Compound & Symmetry & System & Theory & Remark & Result \\
\hline
Y$_{2}$Sc$_{3}$N$_{5}$ & #12 & - & DFT (PBEsol) & doubtful & G$_{H}$ 140.8 GPa; VRH Young's modulus 338.6 GPa; Poisson's ratio (Hill) 0.202 \\
ordered Sn$_{0.75}$Ge$_{0.25}$O$_{2}$ & #71 & F$_\text{O}$ (site 1 of 3), 1 out of 16 & SevenNet-l3i5 (machine-learned potential) & - & ΔE$_{sub}$ -0.37 eV \\